reaction IrH(PF3)4(g) + 5/2 [AlI3]2(g) + 13 H2(g) → IrAl(s) + 4 AlF3(g) + 4 PH3(g) + 15 HI(g); ωB97M(2) with measured sublimation enthalpies and rev-vdW-DF2's formation energy of the solid (remark: the same calculation in ωB97M-V missed its lab check); reaction enthalpy at 298 K: 8.63 eV
unsupported (-101) nanosheet comprising 8 cationic layers of m-HfO2 (P21/c), with 1 adsorbed NH3 per face in a 35 Å² surface unit cell; PBEsol on r2SCAN+rVV10 geometries (remark: not checked against measurements; sensitive to the arrangement of H); absolute vacuum-level difference between the two surfaces: 0.70 eV
reaction SiHBr* → SiH* + Br* on Si-terminated ZrSi2(021) (axes c < a < b); rev-vdW-DF2 (remark: not checked against measurements); reaction energy with each species adsorbed separately: -0.87 eV
diamond cubic Si (space group Fd-3m), Tc on Si's site, in its lowest form at each charge; DD-r2SCAN; elastic dipole P at charge +1, Fermi level at the valence band maximum, with Pij = P δij (positive for expansion of the host): 1.9 eV
pristine rhodium (111) substrate, In atom (in ClIn; bonded to Cl, and to 3 Rh of the surface) of reacted InCl3 (split into ClIn (on Rh) and 2 × Cl (on Rh)), adsorbed at an areal density of 1.01/nm²; r2SCAN ΔSCF on r2SCAN+rVV10 geometries (remark: not checked against measurements; other products may be lower); In 3d5/2 BE shift from In with 3 bonded Cl neighbors in InCl3 vapor (WF of the adsorbate-free surface added): -4.30 eV; indium 3d5/2 chemical shift (initial-state part, relative to indium bonded to 3 Cl in InCl3 vapour, after adding the work function of the surface without adsorbates): -1.10 eV; screening contribution to the In 3d5/2 binding energy shift with respect to In bound to 3 Cl in gaseous InCl3, with the work function of the adsorbate-free surface added: -3.20 eV
CaCoSi (space group P4/nmm), r2SCAN structure; PBEsol (remark: without dispersion, so weakly bound layers or chains may lie too far apart); ρ₀λ product along a (constant mean free path approximation): 16.7 ×10⁻¹⁶ Ω m²; resistivity–mean free path product for transport along c, constant-λ approximation: 13.4 ×10⁻¹⁶ Ω m²; ρλ (constant λ, from direction-averaged σ): 15.5 ×10⁻¹⁶ Ω m²
gas-phase reaction Si(NHMe)(NMe2)3 → Si(NMe2)3 + NHMe; a collision-limit estimate on PBE0-D3(BJ) (remark: not checked against measurements); common logarithm of an upper bound on the high-pressure-limit rate constant in s⁻¹ at 200 °C: -25.4; common logarithm of an upper bound on the high-pressure-limit rate constant in s⁻¹ at 300 °C: -17.5; common logarithm of an upper bound on the high-pressure-limit rate constant in s⁻¹ at 400 °C: -11.9
transition state in the aqueous oxidation of the Si-H bond of Si-H on the dimer of a nine-atom cage cut from Si(100) and capped with H (a cluster model of silicon) by peracetic acid, 3 further explicit waters, etchant at 1 mol/L, one-step oxidation; at this point: Si-O forms, H-O forms, Si-H breaks, O-O breaks and 2 H transfers; ωB97M-V/SMD//B3LYP-D4 (remark: probably too high, as this functional overestimates saddles with a long O-O bond); WBI of the Si–H bond to the leaving group: 0.63; intrinsic atomic orbital (IAO) charge on the Si center: 0.07 e; intrinsic atomic orbital (IAO) charge of the departing hydrogen: 0.03 e; Si-O WBO (bond being formed): 0.12
isolated W_ad on Cu(100) (biaxial tension, ε = 3%); r2SCAN+rVV10 (remark: this method missed its lab check on metal adatoms; the adatom is metastable, as it's lower once it enters or rearranges the surface; functionals disagree on its spin); energy of adsorption from the free atom (negative for stable adsorption): -3.601 eV
gas-phase dissociative ionization e⁻ + Me2NNH2 → NMe2 + NH2⁺ + 2 e⁻, parent molecule: 1,1-dimethylhydrazine; B2GP-PLYP-D3(BJ)//ωB97X-D3(BJ) (remark: this method's mean absolute error is over its lab check's limit); minimum energy thermochemically required for the reaction at 0 K: 13.57 eV
Langmuir–Hinshelwood reaction NH2* + O* → NH* + OH* on the Si termination of PtSi(011) (axis convention b < a < c); rev-vdW-DF2; dTS(N-H), breaking bond: 1.42 Å; length of the forming H-O bond in the transition state: 1.16 Å; ν_imag of the transition state (magnitude, slab frozen): 856 1/cm; transition-state net Bader charge of the adsorbate: -2.03 e; ZPE(TS) − ZPE(reactant state): -0.13 eV
amorphous Si3N4 with 4.3 NH2 and 4.3 NH per nm², reaction NH2* + imidazole → N2C3H3* + NH3, 1.16 nm² cell, gas at 10 Pa; transition-state theory on r2SCAN+rVV10 (remark: this method missed its lab check on sticking probabilities; its edge-sharing tetrahedra may be unusually reactive; one patch of a glass that a learned potential made; other bonds change too; the slab has a lower form; with estimated vibrations); common logarithm of the net per-site reaction rate in s⁻¹ at 150 °C, competition from other reactions ignored: -10.4; common logarithm of the net per-site reaction rate in s⁻¹ at 250 °C, competition from other reactions ignored: -8.5; common logarithm of the net per-site reaction rate in s⁻¹ at 350 °C, competition from other reactions ignored: -7.2; common logarithm of the net per-site reaction rate in s⁻¹ at 450 °C, competition from other reactions ignored: -6.3
ScNiGa2 (space group Cmcm), r2SCAN-relaxed structure, a < c < b; LAK; ρ₀λ product along a (constant mean free path approximation): 11.4 ×10⁻¹⁶ Ω m²; product of bulk resistivity and electron mean free path for current along b, with constant mean free path: 18.3 ×10⁻¹⁶ Ω m²; resistivity–mean free path product for transport along c, constant-λ approximation: 19.7 ×10⁻¹⁶ Ω m²; ρλ (constant λ, from direction-averaged σ): 15.5 ×10⁻¹⁶ Ω m²
the fifth transition state in the aqueous cleavage of the Ge-Sn bond of GeF3-SnH3 (a cluster model of GeSn) by F⁻, 3 further explicit waters, etchant at 1 mol/L, associative path; at this point: 2 H transfers; ωB97M-V/SMD//B3LYP-D4; intrinsic atomic orbital (IAO) charge on the Ge center: 1.85 e; intrinsic atomic orbital (IAO) charge of the departing tin: 0.15 e
(001)-oriented polar orthorhombic Hf0.5Zr0.5O2 (space group Pca2_1) between short-circuited (110)-oriented molybdenum electrodes, 8 cation planes thick, ordered alloy, bcc Mo strained to fit the film, abrupt single-domain model, polarization counted from cubic fluorite, with 1/6 O removed for each outermost cation at its top interface, polarized away from the top interface; PBEsol with a finer k-mesh on r2SCAN+rVV10 geometries (remark: not checked against measurements; includes any change in the interface's reconstruction); energy of the oxygen-poor interface relative to the stoichiometric one (uncorrected, chemical potential set by O2 at 0 K): 4.23 eV per O removed
CHCOH on Ni(111); detailed balance with unit sticking on r2SCAN+rVV10//rev-vdW-DF2 (remark: the same calculation in rev-vdW-DF2 missed its lab check on binding energies); log10 k_des(200 °C) in s⁻¹: -18.2; log10 k_des(300 °C) in s⁻¹: -11.9; log10 k_des(400 °C) in s⁻¹: -7.5
gaseous BCl(NEt2), name: chloro(diethylamido)boron; ωB97M-V//ωB97X-D3(BJ); energy change of the cation on relaxation from the neutral geometry: -1.62 eV; energy of the optimised anion relative to the vertically formed anion: -0.45 eV
hydrogenated amorphous silicon-carbon alloy (a-SiC:H) with 42 at.% H (model composition Si40C44H60), reaction Si-Si + NH3 → Si-NH2 + H-Si of one molecule with one Si-Si bond, at one 2.39 Å bond picked for a low product, with the attacked Si bonded to 1 H, 2 C and 1 Si, and the leaving Si to 2 C and 2 Si at angles of 95°, 115° and 130° to the bond, at the transition state; r2SCAN+rVV10 (remark: the glass is a bond-switching model; other bonds change too); net atomic charge on the attacked Si (Bader): 2.67 e; Bader charge q(Si) of the leaving atom: 1.43 e; Bader charge of the nitrogen from the molecule: -1.38 e; Bader charge on the transferred H atom: -0.19 e
otherwise H-terminated 4H-SiC(000-1) with bilayer steps, reaction C2H2(g) → C2H2* (addition to dangling bonds; one C atom bonds to the bare site) at a bare Si atom at a step's edge, H* on an Si next to the site, 2.62 nm² cell; RPBE//r2SCAN+rVV10 (remark: not checked against measurements); adsorption energy prior to reaction, negative for binding: 0.04 eV; energy of reaction, from isolated reactants to product: -0.57 eV
quartz (SiO2) (space group P3_221), zirconium–vacancy defect pair (Zr_Si–V_O), charge -1, spin 1/2, about C1 symmetry, nucleus: Si with 3 O at 1.68 Å, 2.66 Å from the atom with the most spin; DD-PBE0 on HSE06 geometries; local spin population from Voronoi analysis: 0.112 electrons
H2 adsorbed on Si-terminated tetragonal MoSi2(112) precovered with 9.7 H per nm², 1.24 nm² cell; optB88-vdW//rev-vdW-DF2 (remark: the same calculation in rev-vdW-DF2 missed its lab check on clean surfaces); adsorption energy (negative values indicate binding): -0.10 eV; ΔΔE_ads vs. clean surface (positive = weaker binding): -0.02 eV
amorphous In-Ga-Zn oxide (In:Ga:Zn = 1:3:6), O atom (bonded to 1 In, 1 Ga and 1 Zn at 1.82 to 2.17 Å), defect-free, quenched sample 1; r²SCAN (remark: such values missed their lab check; a learned potential made the glass); electric quadrupole coupling constant C_Q of the O-17 nucleus: 4.86 MHz; η (EFG): 0.25
Ta(CH3)Cl* on the N-terminated ε-TaN(10-11) surface; rev-vdW-DF2 (remark: this method missed its lab check); reaction energy to form it from solid tantalum and gaseous CH4, HCl and H2: -1.77 eV
wurtzite AlN, nitrogen vacancy, charge +3, atom: Al with 3 N at 1.80 to 1.81 Å, 2.3 Å from the defect; r²SCAN; ground-state partial charge on aluminum from Bader analysis: 2.32 e; change in Al Bader charge relative to the perfect crystal: -0.08 e
layer-ordered wurtzite AlN with In on 16.7% of cation sites, all in every second (0001) cation layer, σ = 0, Al40In8N48 cell, uniform +P → layered hexagonal → −P switching; HSE06 on r2SCAN+rVV10 geometries (remark: not checked against measurements); transition-state energy for polarization switching, relative to the initial polar state: 333.2 meV per formula unit
pristine TiN(100), ordered monolayer of the amine C6H7N (R-NH2 → RNH2*, R = phenyl), coverage 3.2 molecules nm⁻², 2 per surface cell; rev-vdW-DF2 (remark: this kind of calculation missed its lab check; such tilts were far too large); avg. tail tilt vs. surface normal: 53.5 deg
an isolated pair of neutral Cr and Bi atoms, lowest electronic state found, relative to the separate atoms; scalar-relativistic ωB97M-V (remark: not checked against measurements; lacks spin-orbit coupling, which matters here); interaction energy ΔE_int at 1.8 Å: 6.744 eV; interaction energy ΔE_int at 2 Å: 1.860 eV; interaction energy ΔE_int at 2.2 Å: -0.312 eV; interaction energy ΔE_int at 2.4 Å: -1.179 eV
a Ga vacancy with added H near the interface of amorphous SiO2 on amorphous InGaZnO4 (model 2), 2.4 Å into the amorphous InGaZnO4 from interface 1; TASK (remark: one site in one model; a metastable level in HSE06; the defect moves or rebonds away from this site; includes a wider rearrangement of the stack; its depth differs with its charge; the same calculation in HSE06 missed its lab check); (0/-1) charge transition level above the VBM of amorphous InGaZnO4: 1.20 eV
indium gallium oxide (amorphous, 1 In per 5 Ga), Ga atom (neighbours O at 1.84, 1.86, 1.86 and 1.90 Å; nearest metal Ga at 3.04 Å; 5.3 Å from the defect) at an O vacancy holding one H (charge 0; as H on metal; the missing O was bonded to 3 Ga; nearest metals Ga at 1.8 Å, Ga at 1.8 Å, Ga at 2.4 Å, Ga at 3.4 Å and Ga at 3.5 Å); HSE06 on r2SCAN geometries (remark: not checked against measurements; a learned potential made the glass; this method's Ga and In couplings were 30 to 70% too small in two measured radicals; the isotropic part lacks core polarization; this form is never the stable one in HSE06); ⁶⁹Ga isotropic HFC constant: 90.0 MHz; smallest-magnitude principal component of the ⁶⁹Ga HFC tensor: 86.0 MHz; ⁶⁹Ga hyperfine coupling Ayy (intermediate-magnitude principal value): 87.0 MHz; ⁶⁹Ga hyperfine coupling Azz (largest-magnitude principal value): 98.0 MHz
gas-phase reaction Zr(MeCp)(OEt)3 → Zr(MeCp)(OEt)2 + OEt; a collision-limit estimate on r2SCAN-D4//PBE0-D3(BJ) (remark: not checked against measurements); common logarithm of an upper bound on the high-pressure-limit rate constant in s⁻¹ at 200 °C: -26.3; common logarithm of an upper bound on the high-pressure-limit rate constant in s⁻¹ at 300 °C: -18.1; common logarithm of an upper bound on the high-pressure-limit rate constant in s⁻¹ at 400 °C: -12.4
(0001)-oriented wurtzite-type Al0.75Sc0.25N between Zr(0001) electrodes at zero bias, 8 cation planes thick, ordered alloy with zigzag chains of the rarer cation, hcp Zr strained to fit the film, single domain, at the interface that the polarization points away from; r2SCAN+rVV10 (remark: not checked against measurements; an interface reacted); areal number density of film N to electrode Zr contacts: 50.2 per nm²; minimum d(N–Zr) across the interface (film N, electrode Zr): 2.22 Å; average contact length d_avg from nitrogen in the film to zirconium in the electrode: 2.32 Å; areal number density of film Al to electrode Zr contacts: 25.1 per nm²; minimum d(Al–Zr) across the interface (film Al, electrode Zr): 2.83 Å; average contact length d_avg from aluminum in the film to zirconium in the electrode: 2.91 Å
RuAl (space group Pm-3m), free-standing 1.04 nm thick (100) film, 7 atomic layers, both faces Al-terminated, with 5.6 O atoms/nm² adsorbed in an ordered layer on the top face, 300 K, current along [011]; r²SCAN (remark: not checked against measurements); Sharvin conductance per unit width: 9.43 G₀/nm; specific ballistic conductance Gb/A: 0.700 ×10¹⁵ S/m²; (G_bal/A)/(G_bal/A)_bulk: 0.514; σ/σ_bulk in the constant relaxation time approximation with τ = τ_bulk: 0.486; ballistic conductance relative to the clean film along the same crystal direction: 0.941